Within r²SCAN+rVV10, yttrium trichloride in C2/m, no. 12 is found to have a bandgap pressure coefficient αP of -323 meV/GPa, a calculated band gap volume deformation potential of 3.84 eV, a calculated dE_g^dir/d ln V of 3.56 eV and a K of 11.9 GPa.
Ag1 S4 Y1 Zr1 in Imma, no. 74 was studied in DFT-r2SCAN, where its bandgap pressure coefficient αP equals -44.0 meV/GPa, its calculated band gap volume deformation potential equals 2.95 eV, its calculated dE_g^dir/d ln V equals 2.95 eV and its K equals 67.0 GPa.
Within r²SCAN+rVV10, Br2 F10 Ge1 in P2_1/c, no. 14 is found to have a bandgap pressure coefficient αP of -11.9 meV/GPa, a calculated band gap volume deformation potential of 0.24 eV, a calculated dE_g^dir/d ln V of 0.18 eV and a K of 20.4 GPa.
F5 Ga1 Mg1 in C222_1, no. 20 was studied in DFT-r2SCAN, where its bandgap pressure coefficient αP equals 63.7 meV/GPa, its calculated band gap volume deformation potential equals -5.63 eV, its calculated dE_g^dir/d ln V equals -6.11 eV and its K equals 88.4 GPa.